Calculated properties

titanium trialuminide (space group I4/mmm), gallium atom occupying an aluminum lattice site, energetically preferred site among the inequivalent ones | r²SCAN (remark: not checked against measurements) | E_sol(Ga), μ_Ga = E_bulk(Ga), μ_Al = E_bulk(Al): -0.03 eV
dissociation of adsorbed CH₂CH into CH₂C* and H* on Si-terminated NiSi₂(111) | r2SCAN+rVV10//rev-vdW-DF2 (remark: the same calculation in rev-vdW-DF2 missed its lab check) | activation barrier relative to the adsorbed reactant: 1.56 eV
removal of one chlorine atom from an isolated IrCl₂Br molecule to leave IrClBr | PBE0-D3(BJ)//ωB97X-D3(BJ) (remark: not checked against measurements) | bond strength (BDE, 0 K): 2.63 eV
second transition state in the aqueous cleavage of the Al-F bond of AlF2(H2O)3-F by F⁻, 3 further explicit waters, etchant at 1 mol/L, a path on which the metal first binds the new group; at this point: Al-F breaks | ωB97M-V/SMD//B3LYP-D4 | Wiberg bond order between the central Al and the leaving F: 0.11 | q_IAO(central Al): 1.55 e | charge of the departing F atom in the intrinsic atomic orbital basis: -0.65 e
gas-phase reaction cyclo[C(CH2CH3)(SiI3)CHCHCHCH] → cyclo[C(CH2CH3)(SiI2)CHCHCHCH] + I | a collision-limit estimate on r2SCAN-D4//PBE0-D3(BJ) with Lindemann falloff (remark: not checked against measurements) | log10 of the upper-bound first-order rate constant (s⁻¹) at 300 °C under 100 Pa of N₂: -7.1
isolated neutral Sc–Fe atom pair, lowest-lying state found, classical elastic scattering, repulsive part of the interaction, vs. relative kinetic energy | scalar-relativistic CCSD(T) (remark: not checked against measurements; a point of its curve is missing; less sure, as one determinant describes the pair poorly) | transport cross section at 100 eV: 2.84 Å² | transport cross section at 300 eV: 1.78 Å² | transport cross section at 1000 eV: 0.986 Å² | transport cross section at 3000 eV: 0.486 Å²
dimerized Si(100)-(2×1) surface saturated with one H atom per dimer atom, reaction Si-H* + PCl3 → Si-Cl* + PHCl2, 1.18 nm² supercell | r2SCAN+rVV10 | product-state length of the newly formed Si–Cl bond: 2.08 Å
amorphous form of InGaZnO₄, Ga atom (with a share of the trapped electrons; neighbours O at 1.82, 1.95 and 1.95 Å; nearest metal Zn at 2.81 Å; 1.39 Å from the defect) at an O vacancy (charge 0; the missing O was bonded to 2 In, 1 Ga and 1 Zn; nearest metals Ga at 1.4 Å, In at 2.0 Å, Zn at 2.5 Å, In at 2.7 Å and Zn at 3.2 Å) | HSE06 ΔSCF on r2SCAN geometries (remark: not checked against measurements; a learned potential made the glass) | core-electron binding energy shift ΔCEBE of Ga 2p from the Ga mean in the defect-free film: -0.64 eV